1. reaction 5 Al(CH3CH(CH2)CH3)3(g) + TiI4(g) → TiAl(s) + 4 Al(CH3CH(CH2)CH3)2I(g) + 7 CH3C(CH2)CH3(g) + 7/2 H2(g): r²SCAN+rVV10//rev-vdW-DF2 (remark: this method missed its lab check, putting depositions too far uphill) ZPE-uncorrected reaction energy (electronic energies only) 4.74 eV, Gibbs free energy of reaction at 200 °C and 1 bar partial pressure of each gas -2.43 eV, Gibbs free energy of reaction at 300 °C and 1 bar partial pressure of each gas -3.72 eV, Gibbs free energy of reaction at 400 °C and 1 bar partial pressure of each gas -5.01 eV
2. β-Si3N4(0001) with 6.0 OH and 6.0 NH per nm², band of the N-H stretch of hydrogen-bonded NH bonded to two Si (one mode per cell) at the reacting site before the step O-H* + SiMe3(NMe2) → O-SiMe3* + HNMe2, 1.5 nm² cell: r²SCAN+rVV10 (remark: such values missed their lab check in r2SCAN+rVV10) wave number (harmonic) 3406 cm^-1, harmonic band position after H → D exchange 2488 cm^-1
3. amorphous oxide with a metal composition of In:Ga:Zn = 4:1:1, In atom (bonded to 5 O; to 6 O without the defect; 2.18 Å from the defect) at an O vacancy with one H 2.9 Å away (charge -1; as H on metal; the missing O was bonded to 3 In and 1 Zn; the metals nearest to the vacant site are In at 1.9 Å, In at 2.1 Å, Zn at 2.2 Å, In at 2.2 Å and In at 3.6 Å): r²SCAN (remark: not checked against measurements; a learned potential made the glass; it may ionize in a larger cell; metals trap two of the electrons, and in HSE06 such forms are almost never as stable as charge +1; without the cell's charged background, about 0.2 eV higher per unit of positive charge; with the core hole its sign may differ) In 1s binding energy shift without final-state effects, relative to the In average in the defect-free film 0.40 eV, initial-state contribution to the In 1s binding energy shift, referenced to the same atom with no defect present 0.25 eV
4. adsorbate-free Al (111) facet, N atom (bonded to 2 C and Zr; one of 2 alike) of intact adsorbed Zr(NMe2)4, coverage = 0.91/nm2: r²SCAN+rVV10 interatomic distance between bonded N and C atoms 1.45 Å, interatomic distance between bonded N and Zr atoms 2.05 Å, z − z(top heavy atom of the adsorbate-free surface) 4.0 Å